DFT results

At the r2SCAN with HSE06 band edges level, a nitrogen-on-sulfur substitution in ordered MgSe0.2S0.8 (I4/mmm) (Wyckoff position 4e at (0, 0, 0.3)) shows a number of unpaired electrons (q = +1) of 0.00, a number of unpaired electrons (q = 0) of 1 and a number of unpaired electrons (q = -1) of 0.00.